outward F diffusion at IrSi(011) (Si-terminated), axes b < a < c, the most weakly bound atom of an adsorbed layer of 5.1 F atoms/nm² (4 per cell), with the others left on the surface, from its most stable site up to 2.15 Å deep to that on the surface by RPBE + harmonic transition-state theory on rescaled rev-vdW-DF2 geometries and vibrations (remark: not checked against measurements; a host atom moved far off its site; a lower route may have been missed) -> log10 k (k in s⁻¹) at 200 °C -4.6, log10 k (k in s⁻¹) at 300 °C -1.6, log10 k (k in s⁻¹) at 400 °C 0.6
sulfur in-diffusion at Ru(10-11), 1.5 S atoms/nm², from its most stable site on the surface to that 2.15 to 4.3 Å deep by rev-vdW-DF2 + harmonic transition-state theory (remark: not checked against measurements; the saddle leads to a state with a displaced host atom) -> log10 k (k in s⁻¹) at 200 °C -51.8, log10 k (k in s⁻¹) at 300 °C -40.6, log10 k (k in s⁻¹) at 400 °C -32.7
B penetration into NiSi(010) (Ni/Si termination), axes b < a < c, 1.7 B atoms/nm², from its most stable site on the surface to that up to 2.15 Å deep by BEEF-vdW + harmonic transition-state theory on rescaled rev-vdW-DF2 geometries and vibrations (remark: not checked against measurements) -> log10 k (k in s⁻¹) at 200 °C 0.6, log10 k (k in s⁻¹) at 300 °C 2.8, log10 k (k in s⁻¹) at 400 °C 4.3
outward diffusion of O at the Si/Ti-terminated C54-TiSi2(131) surface, axes a < b < c, the most weakly bound atom of an adsorbed layer of 5.4 O atoms/nm² (4 per cell), with the others left on the surface, from its most stable site 2.15 to 4.3 Å deep to that up to 2.15 Å deep by RPBE + harmonic transition-state theory on rescaled rev-vdW-DF2 geometries and vibrations (remark: not checked against measurements) -> log10 k (k in s⁻¹) at 200 °C 12.3, log10 k (k in s⁻¹) at 300 °C 12.4, log10 k (k in s⁻¹) at 400 °C 12.5